{"formula": "product complex for the gas-phase ligand-exchange reaction RuF₅ + BH₃ → RuHF₄ + BH₂F", "case": "total spin 3/2", "xc": "ωB97X-D3(BJ)", "Ru–F distance (bond broken in the reaction) [Å]": 3.36, "MBO of the Ru–F bond that breaks in the reaction": 0.00, "B–H distance (bond broken in the reaction) [Å]": 3.13, "MBO of the B–H bond that breaks in the reaction": 0.00, "separation of the ruthenium and hydrogen atoms between which the reaction forms a bond [Å]": 1.55, "Mayer bond order of the Ru–H bond formed in the reaction": 0.91}
{"formula": "the product complex of the gas-phase abstraction RuF5 + SiCl3 → RuF4 + SiCl3F", "case": "quintet", "xc": "ωB97X-D3(BJ)", "Ru–F distance (bond broken in the reaction) [Å]": 4.04, "MBO of the Ru–F bond that breaks in the reaction": 0.00, "separation of the silicon and fluorine atoms between which the reaction forms a bond [Å]": 1.57, "Mayer bond order of the Si–F bond formed in the reaction": 1.23}
{"formula": "gaseous RuF⁻", "case": "quintet, anion of: ruthenium monofluoride", "xc": "ωB97X-D3(BJ)", "R_Ru–F [Å]": 2.009}
{"formula": "gaseous RuF4⁻", "case": "quartet, anion of: ruthenium tetrafluoride", "xc": "ωB97X-D3(BJ)", "center-to-ligand Ru-F separation [Å]": 1.894, "narrowest F–Ru–F angle [degrees]": 90, "largest ∠F–Ru–F [degrees]": 180}
{"formula": "gaseous RuF⁺", "case": "quintet, cation of: ruthenium monofluoride", "xc": "ωB97X-D3(BJ)", "R_Ru–F [Å]": 1.818}
{"formula": "prereaction complex for the ligand exchange RuF₅(g) + BH₃(g) → RuHF₄(g) + BH₂F(g)", "case": "total spin 3/2", "xc": "ωB97X-D3(BJ)", "Ru–F distance (bond broken in the reaction) [Å]": 2.19, "MBO of the Ru–F bond that breaks in the reaction": 0.22, "B–H distance (bond broken in the reaction) [Å]": 1.28, "MBO of the B–H bond that breaks in the reaction": 0.68, "separation of the ruthenium and hydrogen atoms between which the reaction forms a bond [Å]": 3.27, "Mayer bond order of the Ru–H bond formed in the reaction": 0.00}
{"formula": "the gas-phase reaction Ru(cyclo[CHCHCHCHN])(EtCp) + SiF(OSiH3)3 → Ru(EtCp)F + Si(OSiH3)3(cyclo[NCHCHCHCH])", "case": "second reactant: a molecular model of a fluoride; surface modeled: silica", "xc": "ωB97X-D3(BJ)", "Ru-F distance (new bond, first product) [Å]": 1.91, "Mayer bond index for the Ru-F bond formed in the first product": 0.64, "q_Ru (Hirshfeld, product 1) [e]": 0.38}
{"formula": "gaseous RuF2(CO)4", "case": "name: tetracarbonyldifluororuthenium", "xc": "ωB97X-D3(BJ)", "center-to-ligand Ru-F separation [Å]": 1.980, "shortest centre–ligand Ru–C bond distance [Å]": 1.913, "largest Ru–C separation between centre and ligand [Å]": 1.990, "narrowest C–Ru–C angle [degrees]": 94, "largest ∠C–Ru–C [degrees]": 169, "minimum C-Ru-F angle [degrees]": 86}
{"formula": "gas-phase ligand exchange between RuOF₄ and AlCl₃ to form RuOClF₃ and AlCl₂F", "xc": "ωB97X-D3(BJ)", "first reactant's reacting Ru–F bond length [Å]": 1.83, "MBO(Ru–F) for the reacting bond in the first reactant": 0.83, "Hirshfeld charge q_Ru in reactant 1 [e]": 1.00, "length of the reacting Al–Cl bond in the second reactant [Å]": 2.07, "Mayer bond order in reactant 2 of the Al–Cl bond involved in the reaction": 1.27, "Hirshfeld charge of the aluminum atom in the second reactant [e]": 0.54}
{"formula": "gaseous RuF2Cl2", "case": "name: dichlorodifluororuthenium", "xc": "ωB97X-D3(BJ)", "remark": "a ground state's spin is unsure", "center-to-ligand Ru-F separation [Å]": 1.836, "center-to-ligand Ru-Cl separation [Å]": 2.172, "angle Cl-Ru-Cl [degrees]": 99, "bond angle ∠(Cl–Ru–F) [degrees]": 98, "angle F-Ru-F [degrees]": 156}